A Mn substitutional on Hf in 1T-HfS₂ (substitution level 1/9) was studied in LMBJ, where its total magnetic moment per cell equals 3 μ_B and its highest spin moment of any atom equals 2.853 μ_B. A Mo substitutional on Nb (site 2 of 4) in VNb₄O₁₂ (P1) (substitution level 1/8) was studied in MS-B86bl, where its total magnetic moment per cell equals 3 μ_B and its highest spin moment of any atom equals 1.738 μ_B. A Mn substitutional on Pb in tetragonal PbO (substitution level 1/16) was studied in r2SCAN+rVV10 (remark: doubtful: the run may have ended in a false, metastable or unconverged electronic or spin state), where its total magnetic moment per cell equals 3 μ_B and its highest spin moment of any atom equals 2.868 μ_B. Within GGA-PBEsol, a Co substitutional on Sn in chalcopyrite ZnSnAs₂ (substitution level 1/10) is found to have a total magnetic moment per cell of 1 μ_B and a highest spin moment of any atom of 0.754 μ_B.